First-principles data

compound; space group; system; method; result
tetragonal La-438 (La4Ni3O8); #139; sulfur-on-nickel substitution (S_Ni) (site 2 of 2), sublattice concentration 1/6; PBEsol+DMFT; "largest long-lived d-shell local moment in the paramagnetic state 0.629 μ_B; maximum short-time (τ = 0) d-shell moment 1.058 μ_B"
orthorhombic V5Ru6Si; #65; -; r²SCAN; "a-axis lattice constant 4.177 Å; length of lattice vector b 12.73 Å; c-axis lattice parameter 5.926 Å"
monoclinic TiAu4; #12; bismuth-on-titanium substitution (Bi_Ti), sublattice concentration 1/6; HSE; density of states within about 0.4 eV of the Fermi energy 0.342 states/eV per atom
tetragonal AgCuAl3; #107; (110) slab, 4.0 Å slab; r²SCAN; "mean distance to the closest neighbouring atom 2.599 Å; film thickness measured between the outermost atomic centers 2.063 Å; closest atom–atom distance 2.484 Å"
rhombohedral Ca3Cu7ZnAg; #166; -; GGA-PBEsol; density of states within about 0.4 eV of the Fermi energy 0.452 states/eV per atom
LaYIrGa; -; film with its surfaces parallel to the (010) planes, slab thickness of about 10 Å, indexed in the ordered cell, Ga atoms nearest the surface replaced with Al; HISS+SOC; density of states within about 0.2 eV of the Fermi energy 0.579 states/eV per atom
tetragonal Mg2Pd; #140; (100) slab, 12.6 Å slab; GGA-PBEsol; WF 3.40 eV
rhombohedral GaAlP2; #166; -; MACE-MPA-0 (machine-learned potential); formation energy from the elements -0.31 eV/atom